Calculated properties

According to r2SCAN+rVV10, perovskite KTaO3 ((111) film at 0% biaxial strain, space group Pm-3m, pseudocubic axes a ≤ b ≤ c) (remark: this method missed its lab check; r2SCAN+rVV10 missed a lab check of how strain shifts anatase's soft mode; the soft mode is very sensitive to the pseudopotentials) has an a-axis soft-mode frequency of 88 cm-1, a soft-mode frequency (E ∥ b) of 88 cm-1, a soft-mode wavenumber along c of 88 cm-1, a soft-mode dielectric strength normalised to the sum over all polar phonons (E ∥ a) of 0.96, a soft-mode fraction of the ionic dielectric constant along b of 0.96 and a soft-mode fraction of the ionic dielectric constant along c of 0.96.
At the r2SCAN+rVV10 level, a rutile cell of 16 TiO₂ formula units in which 1 Zn and 2 Ta occupy Ti sites (lowest-energy arrangement identified, zero stress, space group Cm (No. 8), axes of the ideal rutile cell with a ≤ b) (remark: this method missed its lab check; the rutile cell can't hold a distortion that may lower it; functionals disagree on how polar it is; the cell is polar, so this may be a frozen ferroelectric's response; undoped rutile TiO2 comes out much too soft) shows an a-axis soft-mode frequency of 52 cm-1, a soft-mode frequency (E ∥ b) of 52 cm-1, a soft-mode wavenumber along c of 54 cm-1, a soft-mode dielectric strength normalised to the sum over all polar phonons (E ∥ a) of 0.15, a soft-mode fraction of the ionic dielectric constant along b of 0.15 and a soft-mode fraction of the ionic dielectric constant along c of 0.50.
According to DFT (LDA), Pb-alloyed SrTiO₃ perovskite with 4 Pb on the Sr sublattice per 8 formula units (single SQS, zero stress, space group P42mc, pseudocubic axes a ≤ b ≤ c) (remark: the same calculation in r2SCAN+rVV10 missed its lab check; the cell is polar, so this may be a frozen ferroelectric's response; omits the quantum motion that keeps real SrTiO3 non-polar) has an a-axis soft-mode frequency of 54 cm-1, a soft-mode frequency (E ∥ b) of 54 cm-1, a soft-mode wavenumber along c of 57 cm-1, a soft-mode dielectric strength normalised to the sum over all polar phonons (E ∥ a) of 0.23, a soft-mode fraction of the ionic dielectric constant along b of 0.23 and a soft-mode fraction of the ionic dielectric constant along c of 0.32.
According to DFT (LDA), a (100)-oriented anatase TiO₂/HfO₂ superlattice (2 and 2 cation planes in turn, stress-free, space group Pmna, the ideal anatase cell's axes) (remark: the same calculation in r2SCAN+rVV10 missed its lab check; functionals give different space groups) has an a-axis soft-mode frequency of 239 cm-1, a soft-mode frequency (E ∥ b) of 68 cm-1, a soft-mode wavenumber along c of 283 cm-1, a soft-mode dielectric strength normalised to the sum over all polar phonons (E ∥ a) of 0.44, a soft-mode fraction of the ionic dielectric constant along b of 0.36 and a soft-mode fraction of the ionic dielectric constant along c of 0.65.